Simulation summary

Task: estimate the r2SCAN ΔSCF result for a Hf atom (bonded to 6 O at 2.01 to 2.20 Å and 1 H at 2.30 Å; bonded to the added H; 3.0 Å into the orthorhombic Hf0.5Zr0.5O2 from the electrode's outer plane that the polarization points away from) at interstitial H (0.9 Å outside the electrode's outer plane that the polarization points away from) in a stack of orthorhombic Hf0.5Zr0.5O2 between W(001) electrodes with 6.0 more O per nm² (remark: atoms' shifts narrowly missed their lab check; one small model of the interface; the stack has a lower, rebuilt form; the frozen core made Hf's shifts 21% too large in test molecules).
Answer: Hf 4f core-level shift relative to the same atom in the defect-free structure -0.01 eV

Task: estimate the r2SCAN ΔSCF on HSE06 geometries result for a Hf atom (bonded to 6 O at 2.02 to 2.24 Å; 2.1 Å from the defect's centre; 4.0 Å into the monoclinic HfO2 from the interface) at an O vacancy (charge -1; spin moment 1 μB; 2.5 Å into the monoclinic HfO2 from the interface) in a stack of monoclinic HfO₂(001)/amorphous SiO₂ stack (remark: atoms' shifts narrowly missed their lab check; one small model of the interface; the mean of any spin-split line; includes a move of the unpaired electrons, which photoemission may not show; the frozen core made Hf's shifts 21% too large in test molecules).
Answer: Hf 4f core-level shift relative to the same atom in the defect-free structure -1.58 eV

Task: estimate the PBEsol ΔSCF on HSE06 geometries result for a Hf atom (bonded to 5 O at 2.01 to 2.19 Å and 1 F at 2.11 Å; bonded to the added F; 5.7 Å into the amorphous HfO2 from the other interface) at an O vacancy with added F (charge +1; 5.5 Å into the amorphous HfO2 from the interface) in a stack of a-HfO₂/a-In₂O₃ stack (remark: atoms' shifts narrowly missed their lab check; one small model of the interface; the frozen core made Hf's shifts 21% too large in test molecules).
Answer: Hf 4f core-level shift relative to the same atom in the defect-free structure 0.67 eV, initial-state contribution to the Hf 4f core-level shift relative to the same atom without the defect 0.70 eV and screening part of the defect-induced Hf 4f core-level shift (same atom, with vs. without the defect) -0.03 eV

Q: What does PBEsol ΔSCF on HSE06 geometries give for a Hf atom (bonded to 6 O at 1.94 to 2.56 Å; 2.5 Å from the defect's centre; 1.3 Å into the orthorhombic Hf0.5Zr0.5O2 from the interface) at an O vacancy (charge 0; 3.0 Å into the orthorhombic Hf0.5Zr0.5O2 from the interface) in a stack of orthorhombic-phase (100) Hf₀.₅Zr₀.₅O₂ on top of a-SiO₂ (remark: atoms' shifts narrowly missed their lab check; one small model of the interface; the alloy is an ordered stand-in; the frozen core made Hf's shifts 21% too large in test molecules)?
A: The Hf 4f core-level shift vs. the average line in pristine orthorhombic Hf₀.₅Zr₀.₅O₂ is -0.68 eV, the initial-state part of the Hf 4f shift relative to the mean line inside the orthorhombic Hf₀.₅Zr₀.₅O₂ without the defect is -0.49 eV and the Hf 4f core-level shift due to final-state effects, taking as reference the mean line inside the defect-free orthorhombic Hf₀.₅Zr₀.₅O₂ film is -0.19 eV.